## Si(100)(2×1)-Cl, one Cl atop each dimer atom, etch step (*Ge)2SiCl2 + Cl2(g) → (*Ge)SiCl3 + *GeCl (Cl2 breaking the Si-Ge back bond; once the site has reacted with 1 Cl2; Ge in place of two of the site's Si neighbours), lateral cell area of 1.18 nm²
transition-state theory on ωB97M-V//r²SCAN+rVV10 results
remark: r2SCAN+rVV10 missed its lab check on barriers; a lower path may exist; includes the strain of a crowded layer
lg(r/s⁻¹) per free surface site at 25 °C, starting from the gas at a pressure of 1 Torr: -5.6
lg(r/s⁻¹) per free surface site at 250 °C, starting from the gas at a pressure of 1 Torr: -2.2
lg(r/s⁻¹) per free surface site at 600 °C, starting from the gas at a pressure of 1 Torr: -0.3
common logarithm of the elementary-step rate constant in s⁻¹ at 25 °C, referenced to the adsorbed state: 1.1
common logarithm of the elementary-step rate constant in s⁻¹ at 250 °C, referenced to the adsorbed state: 5.5

## α-cristobalite SiO₂(101) slab terminated by 4.9 single Si–OH groups per nm² of surface, etch step (*O)3Si(SH) + H2O(g) → (*O)2Si(OH)(SH) + *OH (H2O breaking the Si-O back bond), periodic slab with a lateral area of 1.63 nm²
transition-state theory on r²SCAN+rVV10 results
remark: this method missed its lab check on barriers
log10 of the rate of passage through the TS in s⁻¹ per free site from the gas-phase reactant at 1 Torr and 25 °C: -18.6
log10 of the rate of passage through the TS in s⁻¹ per free site from the gas-phase reactant at 1 Torr and 250 °C: -10.0
log10 of the rate of passage through the TS in s⁻¹ per free site from the gas-phase reactant at 1 Torr and 600 °C: -5.2
decadic logarithm of the barrier-crossing rate constant in s⁻¹ from the adsorbed state at 25 °C: -17.6
decadic logarithm of the barrier-crossing rate constant in s⁻¹ from the adsorbed state at 250 °C: -5.2
decadic logarithm of the barrier-crossing rate constant in s⁻¹ from the adsorbed state at 600 °C: 1.4

## clean Si(001)-(2×1), reaction AsH3(g) → AsH2* + H* (dissociative adsorption; AsH2 goes to the Si atom and H to the Ge atom) at the two atoms of one dimer (bare Si and bare Ge), 2.36 nm² slab cell
transition-state theory on rev-vdW-DF2//r²SCAN+rVV10 results
remark: r2SCAN+rVV10 missed its lab check on barriers
log rate (base 10, s⁻¹ per free site) with the gas at 1 Torr as the initial state, at 400 °C: 3.4
log rate (base 10, s⁻¹ per free site) with the gas at 1 Torr as the initial state, at 600 °C: 3.2
log rate (base 10, s⁻¹ per free site) with the gas at 1 Torr as the initial state, at 800 °C: 3.1
log rate (base 10, s⁻¹ per free site) with the gas at 1 Torr as the initial state, at 1000 °C: 3.1
log k (base 10, s⁻¹) referenced to the adsorbed state, T = 400 °C: 7.8
log k (base 10, s⁻¹) referenced to the adsorbed state, T = 600 °C: 8.9